According to LAK on r2SCAN geometries, an O atom (bonded to 3 In and 1 Zn; 3.05 Å from the defect) at interstitial H (charge +1; as a hydroxyl; nearest metals In at 2.6 Å, In at 2.7 Å, Zn at 2.8 Å, Zn at 3.0 Å and In at 3.1 Å) in a-InGaZnO4 (low density, 5.53 g/cc) (remark: such values missed their lab check; a learned potential made the glass) has a quadrupole coupling C_Q of ¹⁷O of -1.82 MHz.